Within r2SCAN, NdVO4 in I41/amd is found to have an enthalpy of formation of -3.25 eV per atom.